Ni2WMoSe4Cl4 in P-6m2, temperature: 300 by Boltzmann equation in r²SCAN+rVV10 => average frequency-normalised phonon broadening at room temperature from r2SCAN including dispersion interactions 0.6 %, r2SCAN BTE coherent share of κ_lat at room temperature 0.49 %
PbGa4S4 (lead gallium sulfide) in Pa-3, cubic, (210) slab by r2SCAN => surface energy γ 0.6 J/m²
intermetallic TaMnCo2 in Fm-3m, cubic by r2SCAN => ΔEf -0.3 eV/atom
Se2S in P2/c by r²SCAN, without spin-orbit coupling, averaged at 300 K, over all directions => direction-averaged hole mass 1.02 m_e
ScHf3B2BiS in P3m1, trigonal by r2SCAN => incompressibility 122 GPa
Cu2Se (copper selenide) in P4_32_12, tetragonal by r²SCAN+rVV10 => calculated density 7.10 g/cm³, energy above the convex hull of competing phases 66 meV per atom, E_coh 3.74 eV/atom [experiment: Cu2Se (phase not stated): cohesive energy = 3.34 eV per atom (heats of formation); Cu2Se (β, CaF2 type, Fm-3m): density = 6.75 g/cm³]
CsMoOBr3F2(001) surface in P-1, triclinic by r²SCAN+rVV10 => ionization potential 7.4 eV
Na2SeS4 in Pnma by r2SCAN => elastic shear modulus 9 GPa, elastic modulus 23 GPa